DFT results

Calculations on an isolated neutral Be–Si atom pair (lowest electronic state found, relative to the separate atoms) with scalar-relativistic CCSD(T) (remark: not checked against measurements) yield a pair potential V(r) at r = 0.6 Å of 111.6 eV, a pair potential V(r) at r = 0.7 Å of 69.11 eV, a pair potential V(r) at r = 0.8 Å of 45.51 eV, a pair potential V(r) at r = 0.9 Å of 31.46 eV, a pair potential V(r) at r = 1 Å of 22.38 eV and a pair potential V(r) at r = 1.1 Å of 16.07 eV.
Calculations on an isolated neutral Ru–Lu atom pair (lowest electronic state found, relative to the separate atoms) with scalar-relativistic MP2 (remark: not checked against measurements; less sure, as one determinant describes the pair poorly; far from CCSD(T), as second order isn't enough) yield a pair potential V(r) at r = 1.5 Å of 9.659 eV, a pair potential V(r) at r = 1.6 Å of 2.945 eV and a pair potential V(r) at r = 1.8 Å of -2.700 eV.
With scalar-relativistic r2SCAN, we obtain for an isolated neutral Co–La atom pair (lowest electronic state found, relative to the separate atoms) (remark: not checked against measurements; r2SCAN's free Co atom has a configuration that isn't the lowest in CCSD(T); r2SCAN's free La atom has a configuration that isn't the lowest in CCSD(T)) a pair potential V(r) at r = 1 Å of 132.5 eV, a pair potential V(r) at r = 1.1 Å of 76.94 eV, a pair potential V(r) at r = 1.2 Å of 44.32 eV, a pair potential V(r) at r = 1.3 Å of 24.62 eV, a pair potential V(r) at r = 1.4 Å of 12.50 eV and a pair potential V(r) at r = 1.5 Å of 5.061 eV.
With scalar-relativistic MP2, we obtain for an isolated neutral H–Ge atom pair (lowest electronic state found, relative to the separate atoms) (remark: not checked against measurements) a pair potential V(r) at r = 0.25 Å of 421.3 eV, a pair potential V(r) at r = 0.3 Å of 272.8 eV, a pair potential V(r) at r = 0.35 Å of 185.3 eV, a pair potential V(r) at r = 0.4 Å of 131.2 eV, a pair potential V(r) at r = 0.45 Å of 96.28 eV and a pair potential V(r) at r = 0.5 Å of 72.52 eV.
With scalar-relativistic r2SCAN, we obtain for an isolated neutral V–Ba atom pair (lowest electronic state found, relative to the separate atoms) (remark: not checked against measurements; r2SCAN's free V atom has a configuration that isn't the lowest in CCSD(T)) a pair potential V(r) at r = 1.6 Å of 13.01 eV, a pair potential V(r) at r = 1.8 Å of 4.849 eV, a pair potential V(r) at r = 2 Å of 1.159 eV, a pair potential V(r) at r = 2.2 Å of -0.380 eV and a pair potential V(r) at r = 2.4 Å of -1.019 eV.
With scalar-relativistic CCSD(T), we obtain for an isolated pair of neutral P and K atoms (lowest electronic state found, relative to the separate atoms) (remark: not checked against measurements) a pair potential V(r) at r = 1.2 Å of 35.17 eV, a pair potential V(r) at r = 1.3 Å of 23.23 eV, a pair potential V(r) at r = 1.4 Å of 15.65 eV, a pair potential V(r) at r = 1.5 Å of 10.77 eV, a pair potential V(r) at r = 1.6 Å of 7.577 eV and a pair potential V(r) at r = 1.8 Å of 3.927 eV.
Calculations on an isolated neutral S–Os atom pair (lowest electronic state found, relative to the separate atoms) with scalar-relativistic Hartree-Fock (remark: not checked against measurements; lacks spin-orbit coupling, which matters here) yield a pair potential V(r) at r = 1 Å of 129.1 eV, a pair potential V(r) at r = 1.1 Å of 81.33 eV, a pair potential V(r) at r = 1.2 Å of 51.10 eV, a pair potential V(r) at r = 1.3 Å of 31.67 eV, a pair potential V(r) at r = 1.4 Å of 19.35 eV and a pair potential V(r) at r = 1.5 Å of 11.43 eV.
Calculations on an isolated neutral He–Br atom pair (lowest electronic state found, relative to the separate atoms) with scalar-relativistic CCSD(T) (remark: not checked against measurements) yield a pair potential V(r) at r = 0.07 Å of 8451.7 eV, a pair potential V(r) at r = 0.1 Å of 4951.8 eV, a pair potential V(r) at r = 0.125 Å of 3448.1 eV, a pair potential V(r) at r = 0.15 Å of 2504.6 eV, a pair potential V(r) at r = 0.2 Å of 1431.7 eV and a pair potential V(r) at r = 0.25 Å of 890.2 eV.
With scalar-relativistic CCSD(T), we obtain for an isolated neutral Cu–Tc atom pair (lowest electronic state found, relative to the separate atoms) (remark: not checked against measurements) a pair potential V(r) at r = 2 Å of -0.162 eV and a pair potential V(r) at r = 2.2 Å of -0.984 eV.
Calculations on an isolated neutral H–Ru atom pair (lowest electronic state found, relative to the separate atoms) with scalar-relativistic LDA (remark: not checked against measurements) yield a pair potential V(r) at r = 0.25 Å of 580.1 eV, a pair potential V(r) at r = 0.3 Å of 399.9 eV, a pair potential V(r) at r = 0.35 Å of 283.6 eV, a pair potential V(r) at r = 0.4 Å of 203.6 eV, a pair potential V(r) at r = 0.45 Å of 147.2 eV and a pair potential V(r) at r = 0.5 Å of 107.2 eV.
Calculations on an isolated neutral Ne–Ca atom pair (lowest electronic state found, relative to the separate atoms) with scalar-relativistic PBE0 (remark: not checked against measurements) yield a pair potential V(r) at r = 0.9 Å of 70.89 eV, a pair potential V(r) at r = 1 Å of 48.97 eV, a pair potential V(r) at r = 1.1 Å of 34.03 eV, a pair potential V(r) at r = 1.2 Å of 23.27 eV, a pair potential V(r) at r = 1.3 Å of 15.61 eV and a pair potential V(r) at r = 1.4 Å of 10.33 eV.
With scalar-relativistic MP2, we obtain for an isolated neutral I–Ba atom pair (lowest electronic state found, relative to the separate atoms) (remark: not checked against measurements) a pair potential V(r) at r = 1.6 Å of 45.69 eV, a pair potential V(r) at r = 1.8 Å of 22.67 eV, a pair potential V(r) at r = 2 Å of 9.973 eV, a pair potential V(r) at r = 2.2 Å of 3.154 eV, a pair potential V(r) at r = 2.4 Å of -0.489 eV and a pair potential V(r) at r = 2.6 Å of -2.368 eV.
Calculations on an isolated neutral Sn–Hf atom pair (lowest electronic state found, relative to the separate atoms) with scalar-relativistic r2SCAN (remark: not checked against measurements) yield a pair potential V(r) at r = 0.4 Å of 7992.1 eV, a pair potential V(r) at r = 0.45 Å of 5498.9 eV, a pair potential V(r) at r = 0.5 Å of 3891.3 eV, a pair potential V(r) at r = 0.6 Å of 2104.9 eV, a pair potential V(r) at r = 0.7 Å of 1203.5 eV and a pair potential V(r) at r = 0.8 Å of 706.4 eV.
With scalar-relativistic LDA, we obtain for an isolated pair of neutral C and Y atoms (lowest electronic state found, relative to the separate atoms) (remark: not checked against measurements) a pair potential V(r) at r = 0.4 Å of 963.3 eV, a pair potential V(r) at r = 0.45 Å of 696.7 eV, a pair potential V(r) at r = 0.5 Å of 516.7 eV, a pair potential V(r) at r = 0.6 Å of 300.8 eV, a pair potential V(r) at r = 0.7 Å of 180.4 eV and a pair potential V(r) at r = 0.8 Å of 106.8 eV.
With scalar-relativistic MP2, we obtain for an isolated neutral Si–Sb atom pair (lowest electronic state found, relative to the separate atoms) (remark: not checked against measurements) a pair potential V(r) at r = 1.3 Å of 34.00 eV, a pair potential V(r) at r = 1.4 Å of 22.26 eV, a pair potential V(r) at r = 1.5 Å of 13.94 eV, a pair potential V(r) at r = 1.6 Å of 8.068 eV, a pair potential V(r) at r = 1.8 Å of 1.202 eV and a pair potential V(r) at r = 2 Å of -1.487 eV.
With scalar-relativistic r2SCAN, we obtain for an isolated neutral Ti–Ta atom pair (lowest electronic state found, relative to the separate atoms) (remark: not checked against measurements; r2SCAN's free Ti atom has a configuration that isn't the lowest in CCSD(T); lacks spin-orbit coupling, which matters here) a pair potential V(r) at r = 1.6 Å of 2.184 eV, a pair potential V(r) at r = 1.8 Å of -1.693 eV and a pair potential V(r) at r = 2 Å of -2.527 eV.
Calculations on an isolated neutral Mn–In atom pair (lowest electronic state found, relative to the separate atoms) with scalar-relativistic CCSD(T) (remark: not checked against measurements) yield a pair potential V(r) at r = 1.3 Å of 46.50 eV, a pair potential V(r) at r = 1.5 Å of 20.65 eV, a pair potential V(r) at r = 1.6 Å of 13.78 eV, a pair potential V(r) at r = 1.8 Å of 6.204 eV, a pair potential V(r) at r = 2 Å of 2.883 eV and a pair potential V(r) at r = 2.2 Å of 1.102 eV.
Calculations on an isolated pair of neutral Ru and Bi atoms (lowest electronic state found, relative to the separate atoms) with scalar-relativistic LDA (remark: not checked against measurements) yield a pair potential V(r) at r = 0.4 Å of 8162.8 eV, a pair potential V(r) at r = 0.45 Å of 5704.7 eV, a pair potential V(r) at r = 0.5 Å of 4111.6 eV, a pair potential V(r) at r = 0.6 Å of 2291.0 eV, a pair potential V(r) at r = 0.7 Å of 1327.4 eV and a pair potential V(r) at r = 0.8 Å of 785.8 eV.
Calculations on an isolated pair of neutral Ni and I atoms (lowest electronic state found, relative to the separate atoms) with scalar-relativistic LDA (remark: not checked against measurements) yield a pair potential V(r) at r = 1.3 Å of 35.09 eV, a pair potential V(r) at r = 1.4 Å of 20.70 eV, a pair potential V(r) at r = 1.5 Å of 11.45 eV, a pair potential V(r) at r = 1.6 Å of 5.459 eV, a pair potential V(r) at r = 1.8 Å of -0.850 eV and a pair potential V(r) at r = 2 Å of -3.245 eV.
With scalar-relativistic r2SCAN, we obtain for an isolated pair of neutral Ni and Ge atoms (lowest electronic state found, relative to the separate atoms) (remark: not checked against measurements) a pair potential V(r) at r = 1.2 Å of 33.19 eV, a pair potential V(r) at r = 1.3 Å of 19.32 eV, a pair potential V(r) at r = 1.4 Å of 10.52 eV, a pair potential V(r) at r = 1.5 Å of 4.986 eV, a pair potential V(r) at r = 1.6 Å of 1.538 eV and a pair potential V(r) at r = 1.8 Å of -1.799 eV.
With scalar-relativistic PBE0, we obtain for an isolated neutral Si–Kr atom pair (lowest electronic state found, relative to the separate atoms) (remark: not checked against measurements) a pair potential V(r) at r = 0.5 Å of 1044.3 eV, a pair potential V(r) at r = 0.6 Å of 592.2 eV, a pair potential V(r) at r = 0.7 Å of 353.6 eV, a pair potential V(r) at r = 0.8 Å of 227.0 eV, a pair potential V(r) at r = 0.9 Å of 153.1 eV and a pair potential V(r) at r = 1 Å of 105.8 eV.
With scalar-relativistic ωB97M-V, we obtain for an isolated pair of neutral Li and Sr atoms (lowest electronic state found, relative to the separate atoms) (remark: not checked against measurements) a pair potential V(r) at r = 0.8 Å of 75.90 eV, a pair potential V(r) at r = 0.9 Å of 52.37 eV, a pair potential V(r) at r = 1 Å of 36.52 eV, a pair potential V(r) at r = 1.1 Å of 25.60 eV, a pair potential V(r) at r = 1.2 Å of 18.10 eV and a pair potential V(r) at r = 1.3 Å of 12.99 eV.
Calculations on an isolated neutral Ge–Lu atom pair (lowest electronic state found, relative to the separate atoms) with scalar-relativistic PBE0 (remark: not checked against measurements) yield a pair potential V(r) at r = 0.35 Å of 7951.5 eV, a pair potential V(r) at r = 0.4 Å of 5358.9 eV, a pair potential V(r) at r = 0.45 Å of 3747.2 eV, a pair potential V(r) at r = 0.5 Å of 2691.3 eV, a pair potential V(r) at r = 0.6 Å of 1442.3 eV and a pair potential V(r) at r = 0.7 Å of 789.0 eV.
Calculations on an isolated neutral Ag–In atom pair (lowest electronic state found, relative to the separate atoms) with scalar-relativistic MP2 (remark: not checked against measurements) yield a pair potential V(r) at r = 1.5 Å of 29.42 eV, a pair potential V(r) at r = 1.6 Å of 18.17 eV, a pair potential V(r) at r = 1.8 Å of 6.138 eV, a pair potential V(r) at r = 2 Å of 1.069 eV, a pair potential V(r) at r = 2.2 Å of -1.006 eV and a pair potential V(r) at r = 2.4 Å of -1.773 eV.